Within HSE06 on r²SCAN geometries, an O atom (bonded to 3 In at 2.07 to 2.16 Å) in amorphous oxide with a metal composition of In:Ga:Zn = 5:1:6 (defect-free, melt-quenched sample 6) (remark: such values missed their lab check; a learned potential made the glass) is found to have a C_Q(¹⁷O) of 2.98 MHz.
Within PW6B95-D3(BJ)//ωB97X-D3(BJ), the gas-phase abstraction TaH3Cp2 + Cl → TaH2Cp2 + HCl (remark: the same calculation in ωB97M-V missed its lab check on transition metals' reaction enthalpies; strong spin-orbit coupling is left out) is found to have an enthalpy change from reactants to products at 298 K of -165.6 kJ/mol.
C on O's site next to interstitial H in bixbyite In2O3 in Ia-3 (charge 0, spin 1/2, about C1 symmetry, nucleus: In with 5 O at 2.14 to 2.26 Å and 1 C at 2.20 Å, 2.2 Å from the atom with the most spin) was studied in HSE (remark: this charge is never the stable one; the isotropic part lacks core polarization), where its isotropic hyperfine coupling constant a_iso for ¹¹⁵In equals -49.2 MHz and its ¹¹⁵In dipolar hyperfine coupling T (A∥ = A_iso + 2T) equals 13.9 MHz.
A Zn atom (bonded to 4 O; 2.45 Å from the defect) at interstitial H (charge -1; as H on metal; nearest metals Ga at 1.6 Å, Zn at 2.4 Å, Ga at 2.8 Å, Zn at 2.9 Å and Ga at 3.0 Å) in amorphous oxide with a metal composition of In:Ga:Zn = 1:4:1 was studied in HSE06 on r²SCAN geometries (remark: such values missed their lab check; a learned potential made the glass; usually not the lowest form at this charge; the sign means little, as η is near 1), where its ⁶⁷Zn quadrupole coupling constant (C_Q) equals -28.8 MHz.
Within DFT-LDA, AlInS2Se in a single α-In2Se3-type layer with bottom-up stacking S, Al, Se, In, S (polar start, lower cation fourfold and upper cation sixfold coordinated, relaxed) (remark: not checked against measurements; another form is lower than the polar one) is found to have an absolute VBM position (referenced to the vacuum above) of -6.586 eV and an E_CBM w.r.t. the vacuum above the top surface of -5.532 eV.
F_N near the Al2O3/GaN(0001) interface (4.7 Å inside GaN from interface 1, Al2O3/GaN on the (0001) Ga face) was studied in HSE (remark: one site in one model; a metastable level; this method missed its lab check), where its ε(+2/+1) − E_VBM, GaN equals 2.77 eV and its ε(+1/0) − E_VBM, GaN equals 2.41 eV.
An F atom (in a molecule with no bond to the surface; bonded to Xe; accepting an H bond from O; one of 2 alike) of intact adsorbed XeF2 on amorphous InGaZnO4 bearing 6.9 OH groups per square nanometer (at a coverage of 0.86/nm²) was studied in r²SCAN ΔSCF on r²SCAN+rVV10 geometries (remark: not checked against measurements; one small patch, and a learned potential made the glass; the surface is metastable, as it has a lower form; at best metastable, as a reacted form is lower; less sure, as electrons probably drifted into a level that the hole pulls down; a charge-transfer final state, so the main line may lie higher), where its F 1s XPS chemical shift referenced to the F atom bonded to Xe in the free XeF2 molecule equals -1.32 eV and its final-state contribution to the F 1s core-level shift relative to F bonded to Xe in gas-phase XeF2 equals -1.85 eV.
the aqueous cleavage of the Si-H bond of SiH3-H by F⁻ with NH4⁺ (associative reaction path, 1 M etchant as a preformed complex, 3 added explicit waters) was studied in r²SCAN-D4/SMD//B3LYP-D4 (remark: this method missed its lab check; the change with temperature is unreliable), where its log₁₀(k_TST/s⁻¹) per bond (80 °C, [preassociated etchant] = 1 M) equals 0.7.
A defect pair of a substitutional Nb impurity at the Zr site and a substitutional La impurity at the Zr site (Nb_{Zr}–La_{Zr}) in monoclinic ZrO2 (lowest-energy configuration for each charge state) was studied in HSE (remark: the supercell may bias an open shell's anisotropy; not checked against measurements), where its lowest principal elastic dipole moment at charge -1 and E_F = E_v (positive sign: defect expands the lattice) equals 9.0 eV, its elastic dipole P_mid (intermediate eigenvalue, positive for outward expansion of the crystal), charge -1, E_F = VBM equals 15.1 eV and its most positive principal value of the elastic dipole tensor for charge state -1, Fermi level pinned at the VBM (positive for an expansive defect) equals 19.5 eV.
Within r²SCAN+rVV10//rev-vdW-DF2, SiH3N(CH3)2* → SiH2N(CH3)2* + H* on the Si-terminated CoSi2(111) surface with 1.3 iPr-amd/nm² preadsorbed (1.49 nm² cell, iPr-amd: N,N'-diisopropylacetamidinate) (remark: the same calculation in rev-vdW-DF2 missed its lab check on clean surfaces' barriers; it may split as it lands) is found to have an activation barrier relative to the adsorbed reactant of 0.44 eV.
Cd-substituted h-BN monolayer with an adjacent V_N, Cd on the B sublattice, free-standing was studied in dielectric-dependent range-separated hybrid r²SCAN (remark: such values missed their lab check), where its trap level E_t − E_v (+1/0) equals 0.81 eV, its ε(+1/0) − E_vac equals -7.04 eV, its trap level E_t − E_v (0/−1) equals 6.02 eV and its ε(0/-1) − E_vac equals -1.83 eV.
Within RPBE//rev-vdW-DF2, the reaction HCHO* → HCO* + H* on Ru(0001) precovered with 1.3 COD per nm² (1.59 nm² cell, cod: 1,5-cyclooctadiene) is found to have an activation barrier relative to the adsorbed reactant of 0.20 eV and a reverse activation energy relative to the separately adsorbed products of 0.53 eV.